Calculated properties

Formula, Symmetry, Method, Result
Ba2 K1 O6 Te1, P21/c, HSE, theoretical band gap 0.65 eV
Al2 Ba2 Mg1 Sb4, C2/m, r2SCAN+rVV10 shifted to the HSE06 gap, theoretical blueshift of the absorption onset from the bandgap 0.72 eV; threshold energy for direct absorption of 10 per micrometer 1.68 eV; α_dir(589 nm) 20 per μm; ideal PCE at 0.5 μm absorber thickness (direct transitions only) 2.1 %
Mg6IrPt5, P2/m, r²SCAN, ⟨V_Bader⟩(Mg) 5.0 Å³; ⟨V_Bader⟩(Ir) 25.9 Å³; ⟨V_Bader⟩(Pt) 25.5 Å³
Gd1 P1 Pd1, P63/mmc, r²SCAN, absorptive part of the interband relative permittivity at 3 eV 11; absorptive part of the interband relative permittivity at 5 eV 7.8